monoclinic Zr4Cu2S [C2/m, #12] by r2SCAN meta-GGA -> interband ε2 (3 eV) 11, interband ε2 (5 eV) 7.5